r²SCAN gives S diffusion along the coincidence interface of Rh(111) with TiN(001) (matched at 16:11 surface cells, rotated by 4.3°, TiN strained by 2.4% and -0.8%) (remark: this method missed its lab check; an idealized interface) an energy of S in the substitutional position above its ground-state configuration there of 0.00 eV, an energy difference between the substitutional S–vacancy pair on Rh sites and the most stable state of S there of 0.40 eV and a ΔE_int for S (interstitial or interstitialcy, relative to the most stable S state there) of 0.75 eV.